Q: What does hybrid DFT (HSE06) give for the Nb(Sn)–In(Sn) center in rutile SnO2 (charge +1, spin 1/2, about Cs symmetry, nucleus: Sn with 6 O at 2.05 to 2.08 Å, 4.77 Å from the atom with the most spin, mean of 2 alike) (remark: the isotropic part lacks core polarization)?
A: The principal ¹¹⁹Sn hyperfine value (smallest in size) is 15.3 MHz, the principal ¹¹⁹Sn hyperfine value (middle in size) is 17.9 MHz and the principal ¹¹⁹Sn hyperfine value (largest in size) is 18.0 MHz.